| crystal | space group | case | theory | remark | CBM depth below vacuum (semi-local functional) [eV] | ionization potential (semilocal DFT) [eV] |
|---|---|---|---|---|---|---|
| PbCl2 | Fm-3m | (111) face | r²SCAN+rVV10 | about 0.5 eV less on a face of like energy | 3.82 | 7.57 |
| ErAgS2 | I41md | (100) face | r²SCAN+rVV10 | a learned potential puts a cut that couldn't be used 0.08 J/m² lower; 4f levels left out | 3.00 | 4.29 |
| AlSiCN | P3m1 | (11-20) surface | r2SCAN | - | 1.89 | 5.78 |
| CdAl4As4S | R3m | (11-20) face | r²SCAN+rVV10 | - | 3.70 | 5.59 |